Simulation summary

At the DFT (PBEsol) level, SrS$_2$ (Immm, #71) shows a bulk modulus of 44 GPa.
At the HSE06 hybrid DFT level, AuSn (P21/m) (remark: without LO-TO splitting) shows a highest zone-center phonon frequency of 141 cm-1.
At the PBEsol+D3 level, NaS (C2/m, #12) shows a computed band gap of 1.3 eV.
According to r2SCAN meta-GGA, rocksaline MgMoN$_2$ (-2% strain applied along the [0001] axis) (remark: without LO-TO splitting) has a highest zone-center phonon frequency of 812 cm-1.
According to optB88-vdW, NaGaH$_4$ (Cmcm, #63) has a formation energy of -0.1 eV/atom.
According to PET-OMat-S (machine-learned potential), α-TiAu (strained +1.12% in shear between [110] and [001]) has an energy relative to the unstrained cell of 0.588 meV/atom and a shear stress of 0.979 GPa.
According to AM05, Ag$_3$Ga$_2$ (P$\bar{3}$m1, #164) has a volume of 18 Å³/atom.
According to HSE06 hybrid DFT, SnMoGe$_2$ (Pmc2$_1$, #26) has a formation energy of 0.3 eV/atom.
At the r2SCAN meta-GGA level, Hf$_3$VN$_4$ (Pmmm, #47) (fixed Hf$_3$TiN$_4$ cell) shows a mean distance to the nearest neighbour of 2.219 Å and a mean distance from the V site to its 6 nearest neighbours of 2.230 Å.
At the DFT (PBEsol) level, CdZn$_2$Te$_3$ (Cc, #9) shows a lowest optical phonon at the zone centre (negative if imaginary) of 35.13 cm⁻¹.
According to HSE06+D3(BJ), Hf$_3$Se$_2$ (I4/mmm, #139) has a density of states within about 0.4 eV of the Fermi level of 0.273 states/eV per atom.
According to DFT-LDA, Cs3Li3P2 (R-3m) has a formation energy of -0.5 eV/atom.
At the r2SCAN meta-GGA level, InGa$_2$AlP$_4$ (I$\bar{4}$, #82) (remark: without LO-TO splitting) shows a highest zone-center phonon frequency of 423 cm-1.
At the r2SCAN+D4 level, Ba2SeS2 (Cmc21) (remark: doubtful) shows a hole mass (harmonic mean over directions) of 0.681 m_e.
According to vdW-DF2, PF5 (P63/mmc) (remark: doubtful: the differences between the cells may be largely numerical noise or rounding) has a lowest optical phonon at the zone centre (negative if imaginary) of 72.95 cm⁻¹.
According to GAM, Zr$_2$Ti$_3$MoC$_6$ (P4/mmm, #123) has a formation energy of 0.0 eV/atom.
At the r2SCAN meta-GGA level, Al$_4$La (I4/mmm, #139) (fixed Mg$_4$La cell) shows a density of states within about 0.2 eV of the Fermi level of 0.582 states/eV per atom, a Drude plasma energy (mean over directions) of 5.260 eV, a resistivity times mean free path, ρλ (mean over directions) of 13.23 10⁻¹⁶ Ω m², a resistivity times mean free path, ρλ (in the basal plane) of 15.60 10⁻¹⁶ Ω m² and a resistivity times mean free path, ρλ (along c) of 10.14 10⁻¹⁶ Ω m².
According to r2SCAN+SOC, Zr$_5$TiSi$_4$ (P4/m, #83) has a density of states within about 0.2 eV of the Fermi level of 0.792 states/eV per atom.
At the DFT (PBEsol) level, Na$_2$ScInI$_4$Br$_2$ (P$\bar{1}$, #2) shows a static dielectric constant of 12.
According to N12, Ba$_2$CaSrTaNbO$_9$ (P3m1, #156) (remark: doubtful: it includes the strain energy of another functional's geometry) has an energy of mixing from Ba3SrTaNbO9 and Ca3SrTaNbO9 in the P3m1 structure of 18.33 meV/atom.
At the DFT (PBEsol) level, CdHg$_2$ZnTe$_4$ (Pmm2, #25) shows a computed band gap of 0.0 eV.
According to PET-OMAD-S+D3(BJ) (machine-learned potential), Al2GaInSb4 (P-4m2, No. 115) (1 GPa) has a lowest optical phonon at the zone centre (negative if imaginary) of 37.47 cm⁻¹, a mean lattice thermal conductivity at 300 K of 9.948 W/(m K), a lattice thermal conductivity across the c axis at 300 K of 11.21 W/(m K), a lattice thermal conductivity along the c axis at 300 K of 7.430 W/(m K) and a mean lattice thermal conductivity at 300 K with a single isotope of each element of 10.03 W/(m K).
At the HSE06 hybrid DFT level, Mg$_4$ZnS$_3$Se$_2$ (Cm, #8) shows a computed band gap of 3.6 eV.
According to r2SCAN meta-GGA, Y$_2$AsTe (R3m, #160) has a density of 5.814 g/cm³, a mean distance to the nearest neighbour of 2.930 Å, a lattice constant a of 4.145 Å, a lattice constant c of 21.91 Å and a mean distance from the Y site to its 6 nearest neighbours of 3.017 Å.